Formula  System  Theory  Remark  Shortest bond length Cl-Mo (to the surface) [Å]  Longest bond length Cl-Mo (to the surface) [Å]  Height above the adsorbate-free surface's top heavy atom [Å]
Mo(110), with half a layer of O in threefold hollows (2×1)  Cl atom (bonded to 3 Mo of the surface) of the adsorbed product of the step MoO2Cl2 → MoO2Cl* + Cl*, coverage 0.89 per nm²  r²SCAN+rVV10  the product may have lower forms  2.46  2.64  0.8